Computed values

## CaAgSi (space group Imm2, no. 44)
DFT-r2SCAN results
elastic tensor component C44: 38.8 GPa
elastic tensor component C55: 55.1 GPa
elastic tensor component C66: 33.2 GPa